tetragonal LaTeCl in P4/nmm, #129 was studied in an optimally tuned hybrid (PBE-based), where its tuned amount of Fock exchange in the short range equals 31.8 % and its ⟨r²⟩ − ⟨r⟩² of the Wannier function used for tuning equals 3.54 Å².

triclinic W2Si3O12 in P1, #1 was studied in an optimally tuned hybrid (PBE-based), where its tuned amount of Fock exchange in the short range equals 17.6 % and its ⟨r²⟩ − ⟨r⟩² of the Wannier function used for tuning equals 1.16 Å².

CdGeTe2 in P3m1 was studied in an optimally tuned hybrid (PBE-based), where its tuned amount of Fock exchange in the short range equals 23.4 % and its ⟨r²⟩ − ⟨r⟩² of the Wannier function used for tuning equals 5.34 Å².

Within an optimally tuned hybrid (PBE-based), monoclinic Ba3SrSc2Ta2O12 in P2_1/m, #11 is found to have a tuned amount of Fock exchange in the short range of 25.0 % and a ⟨r²⟩ − ⟨r⟩² of the Wannier function used for tuning of 1.50 Å².

Within an optimally tuned hybrid (PBE-based), tetragonal Zn2GeSe4 in I-42m, #121 is found to have a tuned amount of Fock exchange in the short range of 31.2 % and a ⟨r²⟩ − ⟨r⟩² of the Wannier function used for tuning of 2.91 Å².

Within an optimally tuned hybrid (PBE-based), orthorhombic AlAsO4 (aluminum arsenate) in Cmcm, #63 is found to have a tuned amount of Fock exchange in the short range of 32.0 % and a ⟨r²⟩ − ⟨r⟩² of the Wannier function used for tuning of 0.86 Å².

orthorhombic ScGaAs2 in Pmc2_1, #26 was studied in an optimally tuned hybrid (PBE-based), where its tuned amount of Fock exchange in the short range equals 24.3 % and its ⟨r²⟩ − ⟨r⟩² of the Wannier function used for tuning equals 3.11 Å².

tetragonal ZnAl2SnN4 in P-42m, #111 was studied in an optimally tuned hybrid (PBE-based), where its tuned amount of Fock exchange in the short range equals 23.1 % and its ⟨r²⟩ − ⟨r⟩² of the Wannier function used for tuning equals 1.49 Å².

Within an optimally tuned hybrid (PBE-based), orthorhombic Cs2HgSnTe4 in Fddd, #70 is found to have a tuned amount of Fock exchange in the short range of 32.1 % and a ⟨r²⟩ − ⟨r⟩² of the Wannier function used for tuning of 3.42 Å².

Within an optimally tuned hybrid (PBE-based), tetragonal Cs5Ta2Nb3O10F10 in I4/m, #87 is found to have a tuned amount of Fock exchange in the short range of 21.2 % and a ⟨r²⟩ − ⟨r⟩² of the Wannier function used for tuning of 1.21 Å².

Within an optimally tuned hybrid (PBE-based), monoclinic Bi3S4Cl in P2_1/m, #11 is found to have a tuned amount of Fock exchange in the short range of 22.6 % and a ⟨r²⟩ − ⟨r⟩² of the Wannier function used for tuning of 3.20 Å².

MgTe in F-43m was studied in an optimally tuned hybrid (PBE-based), where its tuned amount of Fock exchange in the short range equals 41.8 % and its ⟨r²⟩ − ⟨r⟩² of the Wannier function used for tuning equals 2.85 Å².

paracostibite cobalt antimony sulfide was studied in an optimally tuned hybrid (PBE-based), where its tuned amount of Fock exchange in the short range equals 8.3 % and its ⟨r²⟩ − ⟨r⟩² of the Wannier function used for tuning equals 4.66 Å².

Within an optimally tuned hybrid (PBE-based), wurtzite silver bromide is found to have a tuned amount of Fock exchange in the short range of 38.5 % and a ⟨r²⟩ − ⟨r⟩² of the Wannier function used for tuning of 4.34 Å².

Within an optimally tuned hybrid (PBE-based), chalcopyrite InGaP2 in I-42d, #122 is found to have a tuned amount of Fock exchange in the short range of 22.3 % and a ⟨r²⟩ − ⟨r⟩² of the Wannier function used for tuning of 3.78 Å².

Within an optimally tuned hybrid (PBE-based), tetragonal Cu2Au2TiS4 in P4_2/mcm, #132 is found to have a tuned amount of Fock exchange in the short range of 24.3 % and a ⟨r²⟩ − ⟨r⟩² of the Wannier function used for tuning of 2.12 Å².

Within an optimally tuned hybrid (PBE-based), orthorhombic GaTaO4 (gallium tantalate) in Pnc2, #30 is found to have a tuned amount of Fock exchange in the short range of 24.1 % and a ⟨r²⟩ − ⟨r⟩² of the Wannier function used for tuning of 1.08 Å².

Within an optimally tuned hybrid (PBE-based), orthorhombic SrCN2 (strontium cyanamide) in Pnnm, #58 is found to have a tuned amount of Fock exchange in the short range of 37.5 % and a ⟨r²⟩ − ⟨r⟩² of the Wannier function used for tuning of 2.98 Å².

Within an optimally tuned hybrid (PBE-based), tetragonal CdZn4O5 in I-4, #82 is found to have a tuned amount of Fock exchange in the short range of 25.2 % and a ⟨r²⟩ − ⟨r⟩² of the Wannier function used for tuning of 1.50 Å².

Within an optimally tuned hybrid (PBE-based), hexagonal ScNb3O6 in P6_322, #182 is found to have a tuned amount of Fock exchange in the short range of 12.8 % and a ⟨r²⟩ − ⟨r⟩² of the Wannier function used for tuning of 5.48 Å².

Within an optimally tuned hybrid (PBE-based), TlCu3In6SiTe13 in P1 is found to have a tuned amount of Fock exchange in the short range of 30.0 % and a ⟨r²⟩ − ⟨r⟩² of the Wannier function used for tuning of 5.38 Å².

monoclinic SbAs3O6 in P2_1, #4 was studied in an optimally tuned hybrid (PBE-based), where its tuned amount of Fock exchange in the short range equals 25.7 % and its ⟨r²⟩ − ⟨r⟩² of the Wannier function used for tuning equals 0.92 Å².

Within an optimally tuned hybrid (PBE-based), hexagonal GaAlSi2As2 in P6_3mc, #186 is found to have a tuned amount of Fock exchange in the short range of 31.8 % and a ⟨r²⟩ − ⟨r⟩² of the Wannier function used for tuning of 2.00 Å².

Within an optimally tuned hybrid (PBE-based), hexagonal Zn3BeAl8O16 in P6_3mc, #186 is found to have a tuned amount of Fock exchange in the short range of 35.3 % and a ⟨r²⟩ − ⟨r⟩² of the Wannier function used for tuning of 0.84 Å².

orthorhombic GeRuSe in Pmn2_1, #31 was studied in an optimally tuned hybrid (PBE-based), where its tuned amount of Fock exchange in the short range equals 4.3 % and its ⟨r²⟩ − ⟨r⟩² of the Wannier function used for tuning equals 2.51 Å².

InSbTe3 in R3m was studied in an optimally tuned hybrid (PBE-based), where its tuned amount of Fock exchange in the short range equals 19.9 % and its ⟨r²⟩ − ⟨r⟩² of the Wannier function used for tuning equals 5.18 Å².

xenotime YPO4 in I41/amd was studied in an optimally tuned hybrid (PBE-based), where its tuned amount of Fock exchange in the short range equals 33.8 % and its ⟨r²⟩ − ⟨r⟩² of the Wannier function used for tuning equals 1.73 Å².

Within an optimally tuned hybrid (PBE-based), 3R-tungsten diselenide is found to have a tuned amount of Fock exchange in the short range of 3.1 % and a ⟨r²⟩ − ⟨r⟩² of the Wannier function used for tuning of 4.38 Å².

Within an optimally tuned hybrid (PBE-based), orthorhombic Ga2Al5P5S3 in Pmc2_1, #26 is found to have a tuned amount of Fock exchange in the short range of 28.6 % and a ⟨r²⟩ − ⟨r⟩² of the Wannier function used for tuning of 2.70 Å².